formula, symmetry, case, method, net spin moment of the cell [μB], largest spin moment on one atom [μB]
Ag2Al2STe3, C2, "antimony atom occupying a sulfur lattice site (SbS), 1/6 substitution", r2SCAN, 1, 0.236
Ca2BiSbO6, R3, "lead atom occupying a bismuth lattice site (PbBi), 1/4 substitution", PBEsol, 1, 0.156